| compound | symmetry | functional | remark | formation enthalpy [eV per atom] | experiment |
|---|---|---|---|---|---|
| TiMnRhGe | F-43m, cubic | HSE06 | - | -0.44 | - |
| SrMgTi<sub>2</sub>N<sub>4</sub> | P4mm, tetragonal | HSE06 | - | -1.29 | - |
| Au6Cd | R-3 | r2SCAN | doubtful: it includes the strain energy of another functional's geometry | -0.03 | - |
| BaB6 | Pm-3m | PET-OMat-S (machine-learned potential) | - | -0.40 | formation enthalpy = -79.6 kcal/mol (298 K) |
| La2NdAg | I4/mmm | PBEsol | - | -0.09 | - |
| CsHfCl<sub>3</sub> | P6<sub>3</sub>/mmc, hexagonal | LDA | - | -1.95 | - |
| Gd<sub>4</sub>BiSbO<sub>4</sub> | P4/mmm, tetragonal | r2SCAN | - | -2.87 | - |
| MoAu<sub>3</sub>Ni | C2/c, monoclinic | r2SCAN | - | 0.26 | - |
| BeAg2F4 | I-42m | PET-MAD-S 1.6 (machine-learned potential) | - | -2.15 | - |
| Ti<sub>3</sub>S<sub>4</sub>Te<sub>2</sub> | P3m1, trigonal | HSE06+D3(BJ) | doubtful: it includes the strain energy of another functional's geometry | -1.30 | - |
| BeNa<sub>2</sub>SiTeSe<sub>3</sub> | P1, triclinic | r2SCAN | doubtful: it includes the strain energy of another functional's geometry | -0.87 | - |
| Ir4Zn3Si | I4/mmm | MS1 | - | -0.28 | - |